First-principles data

polar orthorhombic (Pca21) HfO2 with La on 6.25% of the cation sites and compensating vacancies on 1.56% of the O sites, (001) film at -3% biaxial strain, one quasi-random Hf30La2O63 cell, uniform polarization reversal with the polar and spacer layers swapping roles
functional: r²SCAN+rVV10
remark: this method missed its lab check; real films switch at far lower fields
intrinsic E$_{c}$ from the steepest slope of the path (forward): 15.2 MV/cm
ideal coercive field from the steepest point of the switching energy profile, backward: 8.5 MV/cm

ferroelectric Pca21-phase ZrO$_{2}$ with uncompensated V_O (3.12% of O sites), (111) film at +2% biaxial strain (Zr$_{32}$O$_{62}$ cell), uniform switching through the Pbcm phase, oxygen moving across the cation layers
functional: LDA
remark: the same calculation in r2SCAN+rVV10 missed its lab check; real films switch at far lower fields
intrinsic E$_{c}$ from the steepest slope of the path (forward): 14.8 MV/cm
ideal coercive field from the steepest point of the switching energy profile, backward: 14.4 MV/cm

polar orthorhombic (Pca21) Hf0.5Zr0.5O2, (011) film at +1% biaxial strain, one quasi-random Hf16Zr16O64 cell, uniform polarization reversal with oxygen crossing the cation planes, through Pbcm
functional: r²SCAN+rVV10
remark: this method missed its lab check; real films switch at far lower fields
intrinsic E$_{c}$ from the steepest slope of the path (forward): 15.3 MV/cm
ideal coercive field from the steepest point of the switching energy profile, backward: 15.5 MV/cm

polar o-ZrO$_{2}$ with 6.25% of the cations replaced by In and 1.56% of the O sites left vacant as compensation, (111) film, -2% biaxial strain, Zr$_{30}$In$_{2}$O$_{63}$ SQS cell, homogeneous polarization switching via the tetragonal phase
functional: r²SCAN+rVV10
remark: this method missed its lab check; real films switch at far lower fields
intrinsic E$_{c}$ from the steepest slope of the path (forward): 7.6 MV/cm
ideal coercive field from the steepest point of the switching energy profile, backward: 7.0 MV/cm

polar o-ZrO$_{2}$ with 6.25% of the cations replaced by Sn, (111) film, 0% biaxial strain, Zr$_{30}$Sn$_{2}$O$_{64}$ SQS cell, homogeneous polarization switching via the tetragonal phase
functional: r²SCAN
remark: the same calculation in r2SCAN+rVV10 missed its lab check; real films switch at far lower fields
intrinsic E$_{c}$ from the steepest slope of the path (forward): 10.2 MV/cm
ideal coercive field from the steepest point of the switching energy profile, backward: 9.8 MV/cm

polar o-ZrO$_{2}$ with 6.25% of the cations replaced by Mg and 3.12% of the O sites left vacant as compensation, Zr$_{30}$Mg$_{2}$O$_{62}$ SQS (one configuration), (111) film strained biaxially by 0%, collective polarization reversal with role reversal of polar and spacer layers
functional: r²SCAN
remark: the same calculation in r2SCAN+rVV10 missed its lab check; real films switch at far lower fields
intrinsic E$_{c}$ from the steepest slope of the path (forward): 5.0 MV/cm
ideal coercive field from the steepest point of the switching energy profile, backward: 2.2 MV/cm

polar orthorhombic (Pca21) HfO2 with Al on 6.25% of the cation sites, Gd on 6.25% of the cation sites and compensating vacancies on 3.12% of the O sites, stress-free, one quasi-random Hf28Al2Gd2O62 cell, uniform polarization reversal with oxygen crossing the cation planes, through Pbcm
functional: r²SCAN
remark: the same calculation in r2SCAN+rVV10 missed its lab check; the polar phase is strongly distorted; real films switch at far lower fields
intrinsic E$_{c}$ from the steepest slope of the path (forward): 16.4 MV/cm
ideal coercive field from the steepest point of the switching energy profile, backward: 15.1 MV/cm

polar o-HfO$_{2}$ with 12.5% of the cations replaced by Ho and 3.12% of the O sites left vacant as compensation, cell relaxed to zero stress, single Hf$_{28}$Ho$_{4}$O$_{62}$ SQS, all units switched together through Pbcm, oxygen penetrating the cation planes
functional: r²SCAN+rVV10
remark: this method missed its lab check; real films switch at far lower fields
intrinsic E$_{c}$ from the steepest slope of the path (forward): 23.1 MV/cm
ideal coercive field from the steepest point of the switching energy profile, backward: 29.8 MV/cm

w-GaN:Lu with Lu at 33.3% of cation sites, (0001)-oriented film at +1% epitaxial strain, biaxial, one Ga$_{32}$Lu$_{16}$N$_{48}$ special quasirandom structure, uniform switching through the hexagonal layered (h-BN-type) phase
functional: r²SCAN+rVV10
remark: this method missed its lab check; real films switch at far lower fields
intrinsic E$_{c}$ from the steepest slope of the path (forward): 25.0 MV/cm
ideal coercive field from the steepest point of the switching energy profile, backward: 25.0 MV/cm

Y/Ta co-substituted Pca2₁ HfO$_{2}$ (Y on 6.25% of cation sites, Ta on 6.25% of cation sites), (001) film, -2% biaxial strain, Hf$_{28}$Y$_{2}$Ta$_{2}$O$_{64}$ SQS cell, homogeneous polarization switching via the tetragonal phase
functional: r²SCAN
remark: the same calculation in r2SCAN+rVV10 missed its lab check; real films switch at far lower fields
intrinsic E$_{c}$ from the steepest slope of the path (forward): 21.4 MV/cm
ideal coercive field from the steepest point of the switching energy profile, backward: 24.1 MV/cm

polar orthorhombic (Pca21) ZrO2 with Be on 3.12% of the cation sites and compensating vacancies on 1.56% of the O sites, (111) film at +2% biaxial strain, one quasi-random Zr31BeO63 cell, uniform polarization reversal with oxygen crossing the cation planes, through Pbcm
functional: PBEsol
remark: the same calculation in r2SCAN+rVV10 missed its lab check; real films switch at far lower fields
intrinsic E$_{c}$ from the steepest slope of the path (forward): 16.1 MV/cm
ideal coercive field from the steepest point of the switching energy profile, backward: 15.5 MV/cm

Y/W co-substituted Pca2₁ HfO$_{2}$ (Y on 12.5% of cation sites, W on 6.25% of cation sites), cell relaxed to zero stress, single Hf$_{26}$Y$_{4}$W$_{2}$O$_{64}$ SQS, all units switched together through Pbcm, oxygen penetrating the cation planes
functional: LDA
remark: the same calculation in r2SCAN+rVV10 missed its lab check; real films switch at far lower fields
intrinsic E$_{c}$ from the steepest slope of the path (forward): 22.0 MV/cm
ideal coercive field from the steepest point of the switching energy profile, backward: 22.3 MV/cm